Calculated properties

a free-standing (001) film of 6 cation layers cut from polar orthorhombic (Pca21) ZrO2, polar axis c, with 2 × (O replaced by NH) on each face per 27 Å² cell, faces named by its polarization as cut
functional: one-shot HSE06 on r²SCAN+rVV10 orbitals and geometries
remark: not checked against measurements; the film left that phase as it relaxed, and what it became depends on the search; sensitive to the arrangement of H; the k-mesh can miss a band edge
EA (positive polar face): 1.16 eV
E_vac − E_CBM at the negative polar face: 1.16 eV

a free-standing (111) film of 4 cation layers cut from polar orthorhombic (Pca21) Hf0.5Zr0.5O2, polar axis c, Hf and Zr in alternate planes, with 4 H2O taken up on each face and 1 × (H⁺ taken off on the positive face and H⁺ added on the negative face) per 45 Å² cell
functional: one-shot HSE06 on r²SCAN+rVV10 orbitals and geometries
remark: not checked against measurements; some molecules are loosely bound and turn easily; sensitive to the arrangement of H; the k-mesh can miss a band edge
EA (bulk band edge, positive polar face): 1.24 eV

unsupported (10-11)-oriented slab of 6 cation layers from the P-3m1 hexagonal polymorph of La2O3, indices based on a 3.9 × 3.9 × 6.1 Å unit cell, 2×1 supercell, coverage of 3 H2O per 55 Å² on each side
functional: one-shot HSE06 on r²SCAN+rVV10 orbitals and geometries
remark: not checked against measurements; sensitive to the arrangement of H; the k-mesh can miss a band edge
electron affinity from the bulk CBM, averaged over both surfaces: 0.61 eV

free-standing HfO2 slab (parent phase: polar orthorhombic Pca21, orientation: (001), cation layers: 2), polar axis along c, 2 H2O adsorbed on each surface per 26 Å² cell
functional: r²SCAN+rVV10
remark: not checked against measurements; it may have no barrier to the lower form; sensitive to the arrangement of H; only metastable; the k-mesh can miss a band edge
EA (bulk band edge, positive polar face): 0.48 eV
electron affinity χ of the negatively poled surface, referenced to the bulk conduction band minimum: 0.87 eV